Computed values

When spinel Ni2GeO4 (ε_biax = +1.5% in the (001) plane) is calculated with LDA, the calculated energy band gap is 0.44 eV.